Computed values

Ta2CN in Cmc21, neutral C_N defect, 32-atom cell, from the pure elements; PET-OMat-S (machine-learned potential); energy of formation 2.23 eV
Ba2Au4AgSi3 in P-4m2, neutral V_Ba defect, 30-atom cell, from the pure elements; DFT-r2SCAN; energy of formation 3.71 eV
ReW2NbSe8 in Imm2, #44, neutral Re-on-Se antisite defect (site 1 of 4), 24-atom cell, from the pure elements; vdW-DF-cx (remark: doubtful: it includes the strain energy of another functional's geometry); energy of formation 5.88 eV
WTi3O8 in Immm, neutral V_Ti defect (site 2 of 2), 36-atom cell, from the pure elements; DFT-PBEsol (remark: doubtful); energy of formation 4.04 eV
Hf2Zr4TiN7 in Cm, neutral V_N defect (site 6 of 7), 42-atom cell, from the pure elements; DFT-PBEsol; energy of formation 3.40 eV
Ga3Al3As4Sb2 in P3m1, neutral Sb interstitial, 48-atom cell, from the pure elements; BEEF-vdW (remark: doubtful: it includes the strain energy of another functional's geometry); energy of formation 4.12 eV
Nb2Mo3 in P4/mmm, neutral V_Mo defect (site 4 of 4), 40-atom cell, Mo-rich; DFT-PBEsol; energy of formation 3.20 eV
MgAu8Ga2 in P-1, neutral V_Ga defect, 33-atom cell, from the pure elements; MACE-MPA-0 (machine-learned potential); energy of formation 0.65 eV
ZrIr7 in Fm-3m, neutral V_Ir defect (next to 12 Ir), 32-atom cell, Ir-rich; r2SCAN+SOC (remark: doubtful); energy of formation 2.55 eV
Mg2YSi2 in P4/mmm, neutral Si_Mg defect (site 2 of 2), 30-atom cell, from the pure elements; vdW-DF3-opt2 (remark: doubtful: it includes the strain energy of another functional's geometry); energy of formation 1.03 eV
BaMgAgGa in R3m, neutral Mg-on-Ba antisite, 32-atom cell, from the pure elements; PET-OMat-S (machine-learned potential); energy of formation 1.20 eV
Zr6CoSe2 in P31m, neutral H_i defect, 27-atom cell, from the pure elements; DFT-PBEsol; energy of formation -0.43 eV
CaMg2Pd9 in P4/mmm, neutral Pd vacancy (site 2 of 4), 24-atom cell, from the pure elements; DFT-PBEsol; energy of formation 1.35 eV
RbMnAs in P4/nmm, neutral As_Mn defect, 24-atom cell, from the pure elements; DFT-PBEsol; energy of formation 1.28 eV
TaWN in P3m1, neutral V_N defect, 27-atom cell, from the pure elements; PET-MAD-S 1.6 (machine-learned potential); energy of formation 1.33 eV
ZrTi2VS8 in P-1, neutral Va_S defect (site 3 of 4), 36-atom cell, from the pure elements; DFT-r2SCAN; energy of formation 1.48 eV
Ga5As3Te3 in Pmm2, neutral V_Ga defect (next to 3 As and 1 Te), 66-atom cell, from the pure elements; PET-MAD-S 1.6 (machine-learned potential); energy of formation 2.61 eV
EuCd2Sb2 in P-3m1, neutral Cd interstitial, 30-atom cell, from the pure elements; SOGGA (remark: doubtful: it includes the strain energy of another functional's geometry); energy of formation 1.11 eV
Ti4Co7Ge6 in Im-3m, neutral O_i defect, 34-atom cell, from the pure elements; DFT-PBEsol; energy of formation -0.76 eV
Mn2AuN in R-3m, neutral V_Au defect, 28-atom cell, from the pure elements; DFT-HSE06 (remark: doubtful: it includes the strain energy of another functional's geometry); energy of formation 1.12 eV
La4As2TeS in Imma, neutral V_La defect (next to 3 As, 1 S and 2 Te), 32-atom cell, from the pure elements; DFT-HSE06 (remark: doubtful: it includes the strain energy of another functional's geometry); energy of formation 3.25 eV
InGa7Te2Se6 in P1, neutral Ga vacancy (site 1 of 7), 32-atom cell, from the pure elements; rVV10; energy of formation 2.32 eV
HfFe4Pt in F-43m, neutral Pt_Fe defect, 24-atom cell, from the pure elements; DFT-HSE06 (remark: doubtful: it includes the strain energy of another functional's geometry); energy of formation -1.13 eV
ZnBr2, neutral V_Zn defect in a sheet, 36-atom cell, Zn-rich; r2SCAN+D3(BJ)-ATM (remark: doubtful: it includes the strain energy of another functional's geometry); energy of formation 4.62 eV